When Mn₃Sb₅O₉I₃ in P-1, #2 is calculated with r²SCAN+U+rVV10, the shear modulus is 13 GPa and the Young's modulus is 34 GPa.
When V₆O₁₃ in C2/m, #12 is calculated with r²SCAN+U, the shear modulus is 73.7 GPa and the Young's modulus is 194 GPa.
We ran r²SCAN on TaYC₂ in R-3m, #166 and found that its shear modulus is 165 GPa and its Young's modulus is 397 GPa.
When BaSrNBr in R-3m is calculated with r²SCAN+rVV10, the shear modulus is 26 GPa and the Young's modulus is 65 GPa.
When Sr4Cu2O7 in P21/c is calculated with r²SCAN+U+rVV10, the shear modulus is 62 GPa and the Young's modulus is 156 GPa.
When CrNi4 in I4/m is calculated with r²SCAN, the shear modulus is 101 GPa and the Young's modulus is 260 GPa.
We ran r²SCAN on Ni₃Zr₂ in Cmcm, #63 and found that its shear modulus is 38 GPa and its Young's modulus is 106 GPa.
We ran r²SCAN on GaFe₃Li₄O₈ in R-3m, #166 and found that its shear modulus is 79 GPa and its Young's modulus is 197 GPa.
When Ga₂Ti₅C₃ in R-3m, #166 is calculated with r²SCAN, the shear modulus is 129 GPa and the Young's modulus is 306 GPa.
We ran r²SCAN on CoHfGe in Pnma, #62 (non-spin-polarized) and found that its shear modulus is 95.5 GPa and its Young's modulus is 243 GPa.
When Ti₂BiNaO₆ in R3, #146 is calculated with r²SCAN, the shear modulus is 46 GPa and the Young's modulus is 122 GPa.
We ran r²SCAN on Ir₅Fe₃ in Cmmm, #65 and found that its shear modulus is 140 GPa and its Young's modulus is 360 GPa.